[DFT (PBE)] Ga3AlAs2Bi2 (Cm): formation energy from the elements = -0.15 eV per atom
[DFT (PBE)] monoclinic KRuHf2O6 (No. 12): formation energy from the elements = -2.33 eV per atom
[DFT-LDA] orthorhombic Mo3VS8 (No. 44) (remark: doubtful: it includes the strain energy of another functional's geometry): formation energy from the elements = -1.09 eV per atom
[MACE-MPA-0+D3(BJ) (machine-learned potential)] orthorhombic SrAl2HfO6 (No. 44): formation energy from the elements = -3.31 eV per atom
[DFT (PBE)] rhombohedral RuAl2B6 (No. 166): formation energy from the elements = -0.01 eV per atom
[optB88-vdW] rhombohedral ordered Sc0.75In0.25N (No. 166) (remark: doubtful: it includes the strain energy of another functional's geometry): formation energy from the elements = -1.57 eV per atom
[DFT (PBE)] tetragonal LaBiSc2O6 (No. 121): formation energy from the elements = -2.84 eV per atom
[r2SCAN meta-GGA] Pt4GeSi3 (R3m) (remark: doubtful: it includes the strain energy of another functional's geometry): formation energy from the elements = -0.47 eV per atom